{"compound": "CdSnAl4O8", "space_group": "F-43m", "method": "HSE06@PBE", "calculated Eg [eV]": 2.0}
{"compound": "AlB3N3P", "space_group": "P3m1", "system": "under an applied pressure of 0.5 GPa", "method": "GFN1-xTB (tight binding)", "density of electronic states g(E) within roughly 0.2 eV on either side of the Fermi level [states/eV per atom]": 0.059}
{"compound": "LaLuO3", "space_group": "P3m1", "method": "PBEsol", "volume [A^3/atom]": 14}
{"compound": "PtCoNi2", "space_group": "R3m", "method": "EAM (force field)", "frequency of the lowest Γ-point optical mode (negative values denote imaginary frequencies) [cm^-1]": 67.65}
{"compound": "HfOSe", "space_group": "F-43m", "method": "MACE-MPA-0 (machine-learned potential)", "volume [A^3/atom]": 18}
{"compound": "CuZnAlAs2", "space_group": "Pmmm", "method": "LDA", "formation energy per atom [eV per atom]": 0.2}
{"compound": "Ru3Mo5", "space_group": "C2/m", "method": "PBEsol", "ρ [g cm⁻³]": 11.09, "avg. NN distance rNN [Å]": 2.589, "length of lattice vector a [Å]": 10.02, "lattice parameter b [Å]": 8.781, "c lattice constant [Å]": 2.700, "conventional unit cell angle β [degrees]": 99.31}
{"compound": "Cu2NiSn", "space_group": "Cmcm", "system": "+1% (001) biaxial strain", "method": "LDA", "density of electronic states g(E) within roughly 0.2 eV on either side of the Fermi level [states/eV per atom]": 0.434, "strain energy [meV/atom]": 1.622, "average in-plane stress (σxx + σyy)/2 (tensile > 0) [GPa]": 2.123}
{"compound": "Mn6In2CN", "space_group": "P4/mmm", "system": "-0.5% biaxial strain in the (001) plane", "method": "PBEsol", "volume [A^3/atom]": 11}
{"compound": "Na2TaNbO6", "space_group": "P4/mmm", "system": "+1.12% shear deformation between [001] and [100]", "method": "PBE", "strain energy [meV/atom]": 0.371, "τ_shear [GPa]": 0.855}
{"compound": "Sn2WMoS8", "space_group": "Pmm2", "method": "PBEsol", "formation energy per atom [eV per atom]": -0.4}
{"compound": "ordered InP0.5Sb0.5", "space_group": "P3m1", "system": "-1.2% (10-10) biaxial strain", "method": "SevenNet-0 (machine-learned potential)", "volume [A^3/atom]": 31}